Relaxed structures from a DFT study of Pb on Zn's site in MgZn7Se8 (F-43m)

They can include metastable forms and reference structures, such as a clean host or a free molecule. Learned potentials proposed many of the starting structures, and made any amorphous part.

A periodic cell (Mg4PbSe32Zn27, charge +2), relaxed in r2SCAN with forces of up to 0.14 eV/Å left:
64
Lattice="0 11.4043 0 -11.4043 0 0 0 0 11.4043" pbc="T T T"
Zn -8.571 2.832 0.021
Zn -0.014 5.711 0.004
Zn -5.694 11.39 0.008
Se -4.261 1.414 1.408
Se -7.159 4.243 1.448
Se -1.417 4.261 1.413
Se -9.992 7.144 1.405
Se -4.232 7.175 1.426
Se -7.146 9.983 1.412
Se -1.451 9.954 1.446
Se -9.952 1.454 1.459
Zn -8.569 0.007 2.835
Zn -2.828 0.001 2.826
Zn -11.397 2.836 2.84
Zn -5.744 2.782 2.774
Zn -8.627 5.656 2.765
Zn -2.768 5.786 2.758
Zn -5.622 8.636 2.763
Zn 0 8.577 2.826
Se -7.161 1.457 4.235
Se -9.946 4.244 4.237
Se -4.162 4.207 4.161
Se -7.202 7.239 4.159
Se -1.433 7.17 4.228
Se -4.234 9.972 4.229
Se -1.411 1.417 4.257
Se -9.985 9.993 4.256
Zn -8.654 2.749 5.646
Zn -2.771 8.632 5.615
Mg -5.701 0.004 5.699
Zn -2.774 2.781 5.745
Mg -11.401 5.704 5.698
Pb -5.73 5.675 5.726
Zn -8.624 8.627 5.744
Zn -0.014 11.388 5.686
Se -10.01 1.392 7.147
Se -1.42 9.983 7.137
Se -4.24 1.459 7.159
Se -1.451 4.244 7.157
Se -9.947 7.164 7.157
Se -4.164 7.237 7.196
Se -7.159 9.951 7.155
Se -7.264 4.137 7.262
Zn -2.844 0.004 8.562
Zn -0.024 2.83 8.566
Zn -2.776 5.656 8.62
Zn -8.655 5.75 8.647
Zn -11.398 8.561 8.563
Zn -5.748 8.624 8.617
Zn -8.571 11.378 8.566
Zn -5.648 2.751 8.655
Se -1.463 1.45 9.946
Se -4.238 4.243 9.947
Se -7.162 7.161 9.942
Se -9.953 9.943 9.947
Se -7.154 1.394 10.006
Se -10.009 4.249 10.005
Se -1.412 7.144 9.982
Se -4.263 9.992 9.981
Mg -11.401 0.003 11.398
Zn -2.841 2.831 11.396
Mg -5.701 5.704 11.399
Zn -8.571 8.559 11.39
Zn -2.829 8.577 11.395

A periodic cell (Mg4PbSe32Zn27), relaxed in r2SCAN:
64
Lattice="0 11.4043 0 -11.4043 0 0 0 0 11.4043" pbc="T T T"
Mg -11.4 0.003 -0.001
Zn -2.838 2.842 0.008
Zn -8.554 2.851 0.001
Mg -5.696 5.707 0.001
Zn -8.56 8.567 0.007
Zn -2.85 8.553 0.023
Se -4.254 1.392 1.399
Se -1.378 4.271 1.385
Se -10.01 7.152 1.399
Se -7.132 10.027 1.385
Se -9.943 1.461 1.452
Se -7.157 4.246 1.455
Se -4.245 7.158 1.473
Se -1.452 9.952 1.46
Zn -5.721 2.773 2.784
Zn -0.001 2.841 2.843
Zn -8.63 5.683 2.783
Zn -2.794 5.686 2.797
Zn -5.717 8.609 2.796
Zn -8.562 11.402 2.843
Zn -0.017 8.553 2.859
Zn -2.85 11.386 2.859
Se -4.051 4.01 4.055
Se -7.396 7.354 4.053
Se -7.166 1.448 4.241
Se -9.956 4.239 4.24
Se -1.39 1.391 4.261
Se -1.471 7.158 4.251
Se -4.245 9.932 4.25
Se -10.013 10.014 4.261
Pb -5.605 5.8 5.645
Zn -11.382 0.023 5.702
Mg -5.697 0 5.7
Zn -8.59 2.814 5.691
Zn -2.78 2.77 5.724
Mg -11.402 5.707 5.701
Zn -8.634 8.625 5.724
Zn -2.787 8.616 5.722
Se -9.983 1.42 7.141
Se -1.374 10.03 7.138
Se -4.237 1.447 7.17
Se -1.453 4.247 7.162
Se -9.956 7.167 7.17
Se -7.158 9.95 7.163
Se -7.268 4.136 7.274
Se -4.03 7.374 7.42
Zn -8.55 0.003 8.558
Zn -2.837 0 8.567
Zn -5.687 2.811 8.597
Zn -11.401 2.853 8.557
Zn -8.592 5.717 8.599
Zn -2.771 5.685 8.645
Zn -5.718 8.634 8.645
Zn 0 8.566 8.566
Se -1.447 1.464 9.947
Se -9.94 9.956 9.946
Se -7.133 1.417 9.994
Se -4.234 4.238 9.96
Se -9.988 4.271 9.994
Se -7.164 7.17 9.961
Se -1.385 7.151 10.024
Se -4.252 10.019 10.024
Zn -5.692 0.021 11.396
Zn -11.383 5.712 11.398

A periodic cell (Mg4PbSe32Zn27, charge +1, atomic moments summing to 0.7 μB), relaxed in r2SCAN:
64
Lattice="0 11.4043 0 -11.4043 0 0 0 0 11.4043" pbc="T T T"
Zn -8.557 2.845 0.003
Se -4.258 1.408 1.397
Se -7.154 4.247 1.441
Se -1.401 4.266 1.398
Se -9.995 7.144 1.398
Se -4.237 7.167 1.439
Se -7.137 10 1.397
Se -1.447 9.956 1.443
Se -9.946 1.459 1.45
Zn -8.56 0.004 2.835
Zn -11.399 2.844 2.841
Zn -5.732 2.785 2.777
Zn -8.618 5.67 2.776
Zn -2.785 5.741 2.778
Zn -5.663 8.619 2.78
Zn -0.003 8.565 2.834
Zn -2.839 11.4 2.834
Se -4.098 4.108 4.093
Se -7.295 7.304 4.093
Se -7.159 1.45 4.233
Se -9.95 4.243 4.235
Se -1.445 7.167 4.232
Se -4.236 9.958 4.233
Se -1.401 1.407 4.255
Se -9.996 10.003 4.253
Mg -5.697 0.003 5.692
Zn -8.625 2.774 5.66
Zn -2.78 2.784 5.728
Mg -11.399 5.707 5.691
Pb -5.71 5.693 5.709
Zn -8.619 8.623 5.725
Zn -2.783 8.62 5.659
Zn 0 11.403 5.693
Se -10.001 1.4 7.139
Se -1.402 10.001 7.133
Se -4.239 1.453 7.154
Se -1.444 4.247 7.151
Se -9.95 7.165 7.153
Se -7.155 9.956 7.15
Se -7.318 4.082 7.315
Se -4.096 7.306 7.294
Zn -2.844 0.005 8.554
Zn -5.665 2.776 8.624
Zn -0.007 2.844 8.555
Zn -8.627 5.737 8.62
Zn -2.777 5.671 8.616
Zn -11.398 8.559 8.554
Zn -5.732 8.624 8.616
Zn -8.558 11.392 8.554
Se -1.456 1.458 9.941
Se -4.238 4.244 9.946
Se -7.159 7.163 9.944
Se -9.944 9.944 9.941
Se -7.142 1.4 9.998
Se -10.002 4.261 9.998
Se -1.4 7.144 9.992
Se -4.259 10.003 9.992
Mg -11.397 0.005 11.391
Zn -5.696 -0.001 11.402
Zn -2.842 2.845 11.395
Mg -5.697 5.707 11.394
Zn 0 5.707 11.401
Zn -8.557 8.557 11.395
Zn -2.838 8.566 11.401

A periodic cell (Mg4PbSe32Zn27, charge +2), relaxed in r2SCAN with forces of up to 0.13 eV/Å left:
64
Lattice="0 11.4043 0 -11.4043 0 0 0 0 11.4043" pbc="T T T"
Se -1.497 4.394 1.305
Se -9.829 1.395 1.351
Se -4.285 1.43 1.425
Se -9.975 7.166 1.412
Se -4.247 7.182 1.439
Se -7.113 9.972 1.409
Se -7.146 4.255 1.45
Se -1.457 9.948 1.456
Zn -8.48 5.798 2.76
Zn -5.718 8.536 2.837
Zn -2.954 11.303 2.79
Zn -5.715 2.849 2.853
Pb -0.042 2.823 2.88
Zn -2.925 5.772 2.893
Zn -0.017 8.556 2.853
Zn -8.494 11.321 2.898
Se -7.176 1.464 4.238
Se -1.462 7.164 4.237
Se -4.283 4.276 4.271
Se -9.83 4.351 4.309
Se -7.122 7.133 4.288
Se -4.269 9.907 4.261
Se -9.98 9.965 4.279
Se -1.567 1.282 4.42
Mg -5.707 0.003 5.699
Zn -5.692 5.717 5.715
Zn -2.864 8.526 5.719
Zn -8.532 8.561 5.724
Zn -8.493 2.804 5.787
Zn -2.953 2.911 5.803
Mg -0.034 5.768 5.756
Zn -11.344 11.302 5.805
Se -9.978 1.423 7.142
Se -7.113 4.294 7.132
Se -4.281 7.13 7.135
Se -4.268 1.44 7.2
Se -1.457 4.246 7.157
Se -9.922 7.174 7.166
Se -1.445 9.946 7.159
Se -7.146 9.95 7.155
Zn -0.017 2.848 8.549
Zn -8.528 5.728 8.549
Zn -2.858 5.714 8.538
Zn -5.705 8.557 8.548
Zn -8.532 11.38 8.545
Zn -5.718 2.866 8.568
Zn -11.376 8.544 8.564
Zn -2.863 11.385 8.581
Se -1.463 1.465 9.942
Se -9.973 4.289 9.939
Se -4.25 4.264 9.923
Se -7.148 7.168 9.938
Se -9.922 9.94 9.934
Se -7.122 1.415 9.972
Se -1.435 7.141 9.965
Se -4.282 9.972 9.976
Zn -2.932 2.808 11.329
Zn -8.476 2.944 11.309
Zn -11.316 5.792 11.313
Mg -0.033 11.351 11.339
Mg -5.695 5.719 11.389
Zn -8.527 8.557 11.379
Zn -2.859 8.569 11.391
Zn -5.696 11.389 11.389

A periodic cell (Mg4PbSe32Zn27), relaxed in r2SCAN:
64
Lattice="0 11.4043 0 -11.4043 0 0 0 0 11.4043" pbc="T T T"
Se -9.733 1.196 1.241
Se -1.717 4.505 1.177
Se -4.298 1.414 1.414
Se -9.988 7.11 1.421
Se -4.296 7.197 1.432
Se -7.107 9.936 1.405
Se -1.473 9.931 1.45
Se -7.178 4.237 1.452
Zn -5.727 2.836 2.843
Pb -11.378 2.913 2.797
Zn -0.016 8.534 2.843
Zn -5.707 8.558 2.842
Zn -2.918 11.342 2.834
Zn -8.5 5.752 2.856
Zn -2.954 5.763 2.851
Zn -8.495 11.314 2.871
Se -7.173 1.443 4.245
Se -1.478 7.144 4.232
Se -4.298 4.268 4.27
Se -7.093 7.163 4.278
Se -4.272 9.913 4.252
Se -9.984 9.953 4.274
Se -1.607 1.239 4.438
Se -9.717 4.461 4.509
Zn -2.914 2.846 5.743
Zn -5.708 5.701 5.703
Zn -8.55 8.544 5.706
Zn -2.858 8.541 5.7
Zn -11.401 11.343 5.745
Mg -5.704 11.395 5.695
Zn -8.484 2.822 5.786
Mg -0.028 5.763 5.769
Se -9.981 1.41 7.134
Se -4.279 7.126 7.121
Se -1.438 9.946 7.144
Se -4.273 1.434 7.178
Se -1.472 4.233 7.155
Se -7.099 4.287 7.16
Se -9.929 7.176 7.185
Se -7.158 9.943 7.152
Zn -5.708 2.841 8.534
Zn -0.014 2.838 8.55
Zn -2.86 5.7 8.546
Zn -5.716 8.54 8.547
Zn -11.392 8.554 8.54
Zn -2.862 11.387 8.548
Zn -8.56 5.692 8.563
Zn -8.551 11.386 8.555
Se -7.099 1.412 9.934
Se -1.479 1.452 9.941
Se -4.297 4.256 9.893
Se -7.166 7.149 9.944
Se -1.439 7.166 9.924
Se -9.933 9.912 9.923
Se -9.991 4.266 9.977
Se -4.286 9.969 9.964
Zn -8.509 2.838 11.345
Zn -2.955 2.834 11.321
Zn -0.025 5.749 11.34
Mg -0.032 11.33 11.334
Mg -5.713 5.691 11.401
Zn -8.561 8.531 11.402
Zn -2.865 8.544 11.387
Zn -5.716 11.387 11.39

A periodic cell (Mg4PbSe32Zn27, charge +1, atomic moments summing to 0.7 μB), relaxed in r2SCAN:
64
Lattice="0 11.4043 0 -11.4043 0 0 0 0 11.4043" pbc="T T T"
Se -1.599 4.464 1.238
Se -9.769 1.306 1.295
Se -4.28 1.43 1.423
Se -7.147 4.254 1.448
Se -9.971 7.148 1.416
Se -4.265 7.191 1.44
Se -7.107 9.963 1.411
Se -1.454 9.95 1.455
Zn -5.707 2.852 2.85
Zn -8.488 5.771 2.804
Zn -5.71 8.55 2.844
Zn -2.933 11.323 2.817
Pb -0.044 2.832 2.869
Zn -2.924 5.773 2.875
Zn -0.004 8.554 2.85
Zn -8.488 11.336 2.884
Se -7.158 1.461 4.241
Se -1.46 7.165 4.237
Se -4.28 4.279 4.272
Se -7.108 7.149 4.283
Se -4.274 9.91 4.261
Se -9.974 9.971 4.276
Se -9.77 4.407 4.396
Se -1.635 1.214 4.487
Mg -5.702 0.002 5.7
Zn -5.699 5.708 5.705
Zn -2.856 8.54 5.709
Zn -8.541 8.558 5.712
Zn -8.488 2.818 5.77
Zn -2.933 2.884 5.783
Mg -0.023 5.766 5.754
Zn -11.367 11.323 5.783
Se -9.974 1.426 7.136
Se -7.107 4.291 7.143
Se -4.277 7.129 7.127
Se -4.274 1.441 7.196
Se -1.454 4.246 7.157
Se -9.926 7.178 7.171
Se -1.44 9.947 7.159
Se -7.15 9.952 7.155
Zn -8.54 5.717 8.549
Zn -2.853 5.707 8.545
Zn -8.541 11.394 8.548
Zn -5.71 2.858 8.556
Zn -0.004 2.852 8.552
Zn -11.386 8.55 8.556
Zn -5.704 8.555 8.551
Zn -2.856 11.397 8.566
Se -1.46 1.465 9.941
Se -4.266 4.262 9.915
Se -7.155 7.165 9.941
Se -9.926 9.935 9.928
Se -7.108 1.419 9.957
Se -9.971 4.286 9.958
Se -1.435 7.156 9.95
Se -4.277 9.979 9.977
Zn -2.924 2.827 11.332
Zn -8.488 2.898 11.334
Zn -11.363 5.774 11.332
Mg -0.022 11.352 11.341
Mg -5.697 5.715 11.392
Zn -8.54 8.557 11.389
Zn -2.853 8.562 11.399
Zn -5.699 11.401 11.398

A periodic cell (Mg8PbSe64Zn55, charge +2), relaxed in r2SCAN:
128
Lattice="-11.4043 0 11.4043 0 11.4043 11.4043 -11.4043 11.4043 0" pbc="T T T"
Zn -2.83 2.833 0.02
Mg -5.698 5.7 0.021
Zn -8.567 8.571 0.017
Zn -2.833 0.022 2.832
Zn -0.02 2.833 2.83
Zn -11.381 8.571 2.832
Zn -8.569 11.384 2.83
Zn -5.698 2.86 2.853
Zn -8.545 5.709 2.852
Zn -2.855 5.703 2.854
Zn -5.702 8.551 2.853
Se -4.274 4.277 4.274
Se -7.125 7.129 4.274
Se -9.974 9.976 4.276
Se -12.831 12.832 4.276
Zn -14.161 8.642 5.631
Zn -8.633 14.169 5.629
Mg -5.699 0.022 5.699
Zn -8.543 2.862 5.698
Zn -2.854 2.86 5.697
Mg -11.376 5.701 5.699
Zn -5.699 5.707 5.698
Mg -0.019 5.7 5.699
Zn -8.545 8.552 5.696
Zn -2.854 8.55 5.702
Zn -11.4 11.41 5.68
Mg -5.699 11.38 5.7
Se -7.124 4.279 7.123
Se -4.274 7.129 7.125
Se -12.812 9.997 7.141
Se -9.988 12.82 7.14
Se -9.938 7.163 7.157
Se -7.16 9.941 7.159
Se -15.645 12.87 7.156
Se -12.866 15.647 7.158
Zn -5.699 2.862 8.542
Zn -8.543 5.707 8.542
Zn -2.852 5.709 8.543
Zn -11.377 8.558 8.542
Zn -5.697 8.552 8.544
Zn -14.254 11.435 8.547
Zn -8.549 11.387 8.545
Zn -11.425 14.261 8.549
Zn -8.567 0.021 8.566
Zn -11.38 2.833 8.57
Zn -14.161 5.63 8.639
Zn -17.169 8.641 8.64
Zn -0.017 8.571 8.566
Zn -2.83 11.383 8.57
Zn -5.626 14.17 8.635
Zn -8.634 17.171 8.635
Se -7.157 7.163 9.937
Se -9.945 9.952 9.943
Se -12.856 12.862 9.948
Se -15.642 15.649 9.935
Se -9.972 4.28 9.972
Se -12.813 7.15 9.99
Se -15.66 9.997 9.992
Se -4.277 9.976 9.974
Se -18.526 12.833 9.97
Se -7.143 12.821 9.986
Se -9.99 15.666 9.988
Se -12.829 18.53 9.973
Zn -8.57 2.833 11.379
Zn -11.404 5.684 11.399
Mg -5.699 5.701 11.375
Zn -14.261 8.555 11.428
Zn -8.546 8.556 11.373
Zn -2.832 8.572 11.381
Zn -17.123 11.41 11.403
Mg -11.404 11.402 11.404
Zn -5.682 11.412 11.396
Zn -14.253 14.265 11.378
Zn -8.552 14.264 11.423
Zn -11.401 17.126 11.399
Se -12.83 4.279 12.83
Se -9.993 7.15 12.81
Se -18.527 9.976 12.829
Se -7.144 9.999 12.809
Se -15.662 12.821 12.815
Se -4.277 12.832 12.83
Se -18.567 15.642 12.835
Se -12.815 15.67 12.813
Se -9.974 18.53 12.829
Se -15.644 18.567 12.836
Se -15.646 7.161 12.866
Se -12.863 9.95 12.861
Se -21.349 12.861 12.859
Se -9.948 12.864 12.855
Se -7.16 15.647 12.866
Se -12.861 21.349 12.861
Zn -8.641 5.63 14.157
Zn -5.632 8.645 14.157
Zn -17.173 14.173 14.171
Zn -14.169 17.176 14.167
Zn -11.431 8.554 14.258
Zn -14.26 11.387 14.257
Zn -8.549 11.437 14.254
Zn -11.38 14.267 14.251
Se -18.66 18.653 15.544
Se -12.866 7.16 15.647
Se -15.645 9.939 15.645
Se -18.566 12.836 15.64
Se -7.157 12.869 15.645
Se -21.369 15.642 15.638
Se -15.57 15.566 15.572
Se -9.936 15.649 15.642
Se -12.837 18.567 15.643
Se -15.643 21.368 15.641
Se -9.995 9.998 15.658
Se -12.817 12.822 15.661
Zn -11.406 11.412 17.122
Pb -17.109 17.13 17.101
Zn -8.643 8.644 17.167
Zn -14.17 14.174 17.175
Se -12.828 9.976 18.527
Se -9.971 12.833 18.526
Se -15.639 12.836 18.567
Se -18.634 15.562 18.639
Se -12.834 15.642 18.568
Se -21.368 18.567 18.564
Se -18.565 21.367 18.564
Se -15.549 18.647 18.658
Se -21.345 21.348 21.346
Se -12.858 12.86 21.35
Se -15.638 15.641 21.372
Se -18.564 18.566 21.369
Mg -22.804 22.805 22.805

A periodic cell (Mg8PbSe64Zn55), relaxed in r2SCAN:
128
Lattice="-11.4043 0 11.4043 0 11.4043 11.4043 -11.4043 11.4043 0" pbc="T T T"
Zn -2.847 2.849 0.005
Mg -5.701 5.701 0.005
Zn -8.559 8.561 0.01
Zn -2.846 0.011 2.845
Zn -0.007 2.848 2.846
Zn -11.4 8.56 2.848
Zn -8.558 11.401 2.849
Zn -5.702 2.856 2.856
Zn -8.551 5.705 2.855
Zn -2.853 5.705 2.855
Zn -5.703 8.553 2.853
Se -4.278 4.278 4.279
Se -7.126 7.126 4.279
Se -9.971 9.972 4.274
Se -12.835 12.837 4.274
Mg -5.702 0 5.704
Zn -8.551 2.854 5.704
Zn -2.855 2.856 5.702
Mg -11.401 5.7 5.703
Zn -5.702 5.705 5.702
Mg -0.002 5.701 5.702
Zn -14.184 8.629 5.694
Zn -8.551 8.552 5.703
Zn -2.853 8.552 5.703
Zn -11.394 11.415 5.683
Mg -5.7 11.399 5.702
Zn -8.611 14.2 5.696
Se -7.127 4.277 7.128
Se -4.278 7.126 7.127
Se -12.786 10.021 7.138
Se -10.009 12.798 7.139
Se -9.943 7.157 7.16
Se -7.156 9.941 7.157
Se -15.65 12.866 7.16
Se -12.867 15.651 7.158
Zn -8.566 0.01 8.567
Zn -11.404 2.844 8.565
Zn -5.704 2.854 8.552
Zn -14.194 5.693 8.619
Zn -8.552 5.704 8.553
Zn -2.854 5.705 8.55
Zn -17.126 8.622 8.623
Zn -11.394 8.557 8.554
Zn -5.703 8.552 8.552
Zn -0.011 8.561 8.56
Zn -14.253 11.417 8.555
Zn -8.55 11.399 8.551
Zn -2.849 11.403 8.558
Zn -5.698 14.202 8.609
Zn -11.413 14.259 8.551
Zn -8.621 17.123 8.621
Se -7.158 7.156 9.944
Se -9.942 9.948 9.945
Se -12.856 12.861 9.947
Se -15.649 15.647 9.942
Se -9.976 4.271 9.977
Se -12.795 7.14 10.015
Se -15.667 10.011 10.015
Se -4.273 9.972 9.971
Se -18.537 12.834 9.98
Se -7.137 12.798 10.01
Se -10.011 15.667 10.012
Se -12.837 18.534 9.974
Zn -8.565 2.844 11.402
Zn -11.404 5.691 11.41
Zn -14.256 8.554 11.417
Zn -8.55 8.557 11.396
Zn -2.849 8.56 11.399
Zn -17.118 11.404 11.409
Mg -11.402 11.401 11.405
Zn -5.682 11.415 11.395
Zn -14.251 14.256 11.394
Zn -8.551 14.258 11.413
Mg -17.105 17.103 11.402
Zn -11.395 17.126 11.396
Mg -11.407 22.804 11.408
Se -12.837 4.271 12.838
Se -10.011 7.141 12.799
Se -18.537 9.972 12.84
Se -7.133 10.019 12.79
Se -15.667 12.792 12.795
Se -4.273 12.838 12.835
Se -12.784 15.671 12.786
Se -9.973 18.535 12.838
Se -15.651 7.157 12.869
Se -12.859 9.946 12.863
Se -21.357 12.855 12.866
Se -9.944 12.861 12.859
Se -18.571 15.641 12.855
Se -7.157 15.651 12.868
Se -15.644 18.57 12.854
Se -12.864 21.349 12.863
Zn -8.618 5.69 14.195
Zn -5.693 8.623 14.19
Zn -17.122 14.186 14.189
Zn -14.181 17.119 14.181
Zn -11.415 8.554 14.259
Zn -14.254 11.395 14.256
Zn -8.552 11.417 14.254
Zn -11.393 14.256 14.252
Se -15.439 15.442 15.437
Se -18.752 18.754 15.469
Se -21.358 15.641 15.647
Se -12.854 18.569 15.645
Se -15.64 21.361 15.641
Se -12.867 7.156 15.653
Se -15.65 9.939 15.651
Se -10.012 10.011 15.67
Se -12.792 12.791 15.669
Se -18.568 12.854 15.65
Se -7.158 12.865 15.653
Se -9.942 15.647 15.65
Zn -8.622 8.62 17.127
Zn -11.406 11.403 17.12
Zn -14.189 14.187 17.12
Pb -17.075 17.106 17.095
Se -12.839 9.973 18.538
Se -9.978 12.834 18.539
Se -15.65 12.856 18.569
Se -12.856 15.642 18.571
Se -21.364 18.568 18.573
Se -18.576 21.364 18.575
Se -18.749 15.483 18.745
Se -15.459 18.767 18.76
Se -12.866 12.855 21.358
Se -15.647 15.643 21.357
Se -18.57 18.567 21.364
Se -21.357 21.347 21.358

A periodic cell (Mg8PbSe64Zn55, charge +1, atomic moments summing to 0.7 μB), relaxed in r2SCAN:
128
Lattice="-11.4043 0 11.4043 0 11.4043 11.4043 -11.4043 11.4043 0" pbc="T T T"
Zn -2.839 2.839 0.011
Mg -5.701 5.699 0.011
Zn -8.564 8.564 0.01
Zn -2.84 0.013 2.839
Zn -0.012 2.84 2.839
Zn -11.393 8.564 2.84
Zn -8.564 11.394 2.84
Zn -5.702 2.856 2.854
Zn -8.55 5.706 2.853
Zn -2.855 5.703 2.854
Zn -5.704 8.55 2.852
Se -4.277 4.276 4.276
Se -7.127 7.126 4.276
Se -9.976 9.974 4.276
Se -12.833 12.832 4.276
Mg -5.701 0.009 5.702
Zn -8.549 2.856 5.702
Zn -2.856 2.856 5.7
Mg -11.392 5.7 5.702
Zn -5.702 5.704 5.701
Mg -0.011 5.699 5.702
Zn -14.179 8.629 5.667
Zn -8.551 8.551 5.699
Zn -2.854 8.551 5.703
Zn -11.404 11.405 5.685
Mg -5.702 11.389 5.703
Zn -8.624 14.182 5.668
Se -7.127 4.276 7.126
Se -4.277 7.127 7.126
Se -12.805 10.004 7.141
Se -10.003 12.805 7.141
Se -9.942 7.159 7.159
Se -7.16 9.94 7.159
Se -15.65 12.866 7.158
Se -12.868 15.647 7.159
Zn -5.703 2.856 8.547
Zn -8.549 5.703 8.548
Zn -2.854 5.706 8.549
Zn -11.388 8.554 8.549
Zn -5.701 8.551 8.55
Zn -8.564 0.012 8.562
Zn -11.393 2.84 8.564
Zn -14.182 5.666 8.629
Zn -17.141 8.627 8.63
Zn -0.01 8.564 8.562
Zn -14.257 11.425 8.552
Zn -8.551 11.392 8.55
Zn -2.84 11.395 8.564
Zn -5.667 14.184 8.626
Zn -11.421 14.259 8.553
Zn -8.626 17.141 8.627
Se -7.158 7.157 9.941
Se -9.946 9.946 9.945
Se -12.861 12.861 9.949
Se -15.649 15.648 9.939
Se -9.974 4.274 9.973
Se -12.804 7.141 10.004
Se -15.668 10.005 10.004
Se -4.275 9.974 9.975
Se -18.533 12.832 9.973
Se -7.141 12.805 10.003
Se -10.003 15.668 10.003
Se -12.833 18.532 9.975
Zn -8.565 2.841 11.392
Zn -11.406 5.682 11.403
Mg -5.701 5.7 11.392
Zn -14.26 8.554 11.42
Zn -8.55 8.552 11.385
Zn -2.84 8.565 11.392
Zn -17.126 11.406 11.405
Mg -11.404 11.401 11.403
Zn -5.684 11.406 11.403
Zn -14.257 14.259 11.387
Zn -8.554 14.259 11.42
Zn -11.405 17.124 11.405
Mg -11.403 22.805 11.404
Se -12.834 4.273 12.834
Se -10.007 7.141 12.801
Se -18.534 9.973 12.833
Se -7.142 10.005 12.803
Se -15.669 12.804 12.804
Se -4.276 12.832 12.834
Se -18.569 15.642 12.848
Se -12.806 15.667 12.805
Se -9.975 18.531 12.833
Se -15.645 18.567 12.848
Se -15.65 7.158 12.865
Se -12.863 9.947 12.862
Se -21.352 12.859 12.86
Se -9.95 12.86 12.861
Se -7.16 15.648 12.867
Se -12.861 21.35 12.861
Zn -8.63 5.666 14.18
Zn -5.666 8.631 14.178
Zn -17.141 14.182 14.185
Zn -14.181 17.142 14.182
Zn -11.423 8.552 14.258
Zn -14.26 11.391 14.257
Zn -8.552 11.425 14.257
Zn -11.389 14.26 14.255
Se -15.507 15.506 15.508
Se -18.717 18.716 15.494
Se -15.65 9.939 15.648
Se -18.569 12.845 15.645
Se -21.365 15.64 15.644
Se -9.941 15.648 15.648
Se -12.847 18.567 15.646
Se -15.642 21.363 15.644
Se -12.867 7.157 15.65
Se -10.006 10.006 15.665
Se -12.805 12.805 15.666
Se -7.158 12.866 15.65
Zn -8.63 8.63 17.141
Zn -11.407 11.407 17.123
Zn -14.184 14.183 17.142
Pb -17.106 17.122 17.103
Se -12.833 9.973 18.533
Se -9.974 12.833 18.531
Se -15.645 12.845 18.57
Se -12.848 15.643 18.569
Se -21.364 18.566 18.568
Se -18.567 21.362 18.569
Se -18.703 15.506 18.705
Se -15.497 18.712 18.716
Se -12.859 12.858 21.352
Se -15.642 15.641 21.366
Se -18.567 18.566 21.366
Se -21.35 21.349 21.35

A periodic cell (Mg4PbSe32Zn27), relaxed in r2SCAN:
64
Lattice="0 11.4043 0 -11.4043 0 0 0 0 11.4043" pbc="T T T"
Zn -5.712 0.015 0.029
Zn -8.579 2.83 0.007
Zn -2.867 2.842 0.025
Zn -0.027 5.705 0.026
Zn -2.834 8.575 0.005
Se -4.276 1.405 1.42
Se -7.166 4.239 1.442
Se -1.413 4.266 1.413
Se -10.02 7.147 1.385
Se -7.145 10.005 1.387
Se -9.966 1.462 1.47
Se -4.233 7.167 1.45
Se -1.46 9.972 1.459
Zn -5.727 2.802 2.809
Zn -8.635 5.678 2.766
Zn -2.815 5.705 2.815
Zn -5.692 8.601 2.787
Zn -0.007 8.575 2.834
Zn -8.578 11.39 2.838
Zn -2.861 0.001 2.862
Zn -0.026 2.843 2.865
Se -7.384 7.347 4.026
Se -4.103 4.078 4.103
Se -7.175 1.444 4.234
Se -9.953 4.235 4.235
Se -1.451 7.167 4.233
Se -4.245 9.937 4.244
Se -1.421 1.406 4.276
Se -10.034 10.028 4.265
Mg -5.702 0.003 5.702
Zn -0.029 0.015 5.712
Zn -8.631 2.768 5.687
Zn -2.809 2.802 5.727
Mg -11.399 5.707 5.699
Pb -5.736 5.761 5.737
Zn -8.628 8.617 5.681
Zn -2.788 8.602 5.692
Se -10.017 1.383 7.148
Se -1.388 10.005 7.143
Se -4.235 1.444 7.176
Se -1.443 4.24 7.166
Se -9.929 7.156 7.158
Se -7.153 9.928 7.152
Se -7.349 4.032 7.348
Se -4.026 7.348 7.385
Zn -5.688 2.768 8.632
Zn -0.008 2.829 8.579
Zn -8.623 5.673 8.622
Zn -2.766 5.677 8.635
Zn -11.384 8.539 8.554
Zn -5.682 8.618 8.627
Zn -8.554 11.375 8.552
Zn -2.838 11.39 8.577
Se -7.16 7.156 9.928
Se -9.945 9.941 9.945
Se -7.15 1.382 10.017
Se -1.471 1.461 9.966
Se -4.236 4.235 9.952
Se -10.031 4.262 10.03
Se -1.385 7.148 10.019
Se -4.266 10.028 10.033
Mg -11.4 0.005 11.399
Mg -5.7 5.707 11.399
Zn -8.556 8.539 11.384
